Calculated properties

DD-PBE0 run on interstitial H in non-crystalline In-Sn oxide of metal ratio In:Sn = 5:1, EF − E_CBM = 0, Δμ = 0 with respect to ½H2 (remark: a learned potential made the glass; not checked against measurements) finished: standard deviation of the site-dependent formation energy for the charge state q = +1 = 0.22 eV, intersite standard deviation of the energy of formation at charge -1 (hydride centres only at charge -1) = 0.42 eV
HSE06 (relaxed in HSE06) run on interstitial H in amorphous In-Mg oxide (In:Mg = 5:1), Fermi level at the conduction band minimum, against ½H2 (remark: a learned potential made the glass; not checked against measurements) finished: standard deviation of the site-dependent formation energy for the charge state q = +1 = 0.21 eV, intersite standard deviation of the energy of formation at charge -1 (hydride centres only at charge -1) = 0.31 eV
r2SCAN run on one H atom captured in an O vacancy in a-InSnZnO_x (In:Sn:Zn = 1:1:1), EF at the CBM, chemical potentials referenced to ½O2 and ½H2 (remark: a learned potential made the glass; not checked against measurements; some of its traps are shallow in r2SCAN, and may ionise in a larger cell; at some sites another trap is over 1 eV lower) finished: standard deviation of the site-dependent formation energy for the charge state q = -1 = 0.80 eV
HISS run on H-occupied O vacancy in amorphous In-W oxide with In:W = 14:1, EF at the CBM, chemical potentials referenced to ½O2 and ½H2 (remark: a learned potential made the glass; not checked against measurements; single trapped electrons weren't searched, and may be lower in hybrids) finished: standard deviation of the site-dependent formation energy for the charge state q = +1 = 0.42 eV